RPBE at r2SCAN's lattice run on 2H-AlN, Si_Al–O_N center, charge 0, Cs symmetry, local vibrational mode: the highest of 2, mostly of atoms other than the defect's O and Si, in a phonon gap (remark: its lab check passed, but had no case like this) finished: harmonic vibrational frequency = 602 cm⁻¹
ωB97M-V/C-PCM//B3LYP-D4 run on splitting of Ge(OH)3-OSiH3 (model cluster for the oxide of SiGe) at its Ge–O bond with OH⁻ as the etchant in aqueous medium, 6 further explicit waters, etchant at 1 mol/L, associative path (remark: this method missed its lab check) finished: G(reactant complex) − G(separated reactants) at 25 °C = -20.1 kJ mol⁻¹, ΔG‡(TS1) vs. separated reactants (Ge–O formation, 25 °C) = 1.8 kJ mol⁻¹, G(first intermediate, adduct) − G(separated reactants) at 25 °C = 0.7 kJ mol⁻¹, relative Gibbs energy of the adduct INT2 (25 °C, separated reactants as zero) = -35.4 kJ mol⁻¹, ΔG(TS3, Ge–O cleavage) vs. separated reactants at 25 °C = -0.5 kJ mol⁻¹, free energy of the product complex with respect to the isolated reactants at 25 °C = -17.1 kJ mol⁻¹